Calculations on a Cl atom (bonded to Mo, and to Zn of the surface) of intact adsorbed MoO2Cl2 on clean wz-ZnO(10$\bar{1}$0) surface (θ = 0.75 nm⁻²) with r2SCAN on r2SCAN+rVV10 geometries (remark: partly dissociated, with a bond stretched by over 18%; at best metastable, as a reacted form is lower) yield a Bader charge of Cl (ground state) of -0.61 e, a Bader charge of Cl (with the core hole, counting its charge) of 0.05 e and an adsorbate's gain of Bader electrons with the core hole (which overstates the charge transfer) of 0.27.